DFT results

Compound & Symmetry & System & Theory & Remark & Result \\
\hline
WC & P-6m2 & randomly placed O atoms on C sites, 5.9 per 100 lattice sites, or 12% of the C sites & DFT (PBEsol) & - & minimum interatomic distance r$_{min}$ for O-O pairs 2.79 Å; d$_{min}$(O–C) 2.79 Å; d$_{min}$(O–W) 2.16 Å; minimum interatomic distance r$_{min}$ for C-C pairs 2.82 Å; d$_{min}$(C–W) 2.12 Å; minimum interatomic distance r$_{min}$ for W-W pairs 2.74 Å \\
Pd3TlH & Pm-3m & r2SCAN structure & LAK + Boltzmann transport with a constant mean free path & the same calculation in r2SCAN missed its lab check; the mean Hall coefficient's sign depends on the scattering that is assumed & 1/(e·abs(mean R$_H$)) at 295 K 5.21 ×10²² cm⁻³; Hall mobility at 295 K normalized to a 1 nm mean free path 0.240 cm2/V·s \\
AlN(10-10), with one OH on each top Al and one H on each top N & - & etch step *Al + *OH + HF(g) → *Al-F + H2O(g) (HF turning OH into H2O), 0.93 nm² cell & r2SCAN+rVV10 & the surface is metastable, as it has a lower form & Al-F distance in the product between the atoms that were meant to bond 3.37 Å \\
bond scission of adsorbed CH$_3$ that gives CH$_2$* and H* on rhodium (211) & - & - & rev-vdW-DF2 & not checked against measurements & reaction energy at infinite separation of the adsorbed species -0.07 eV \\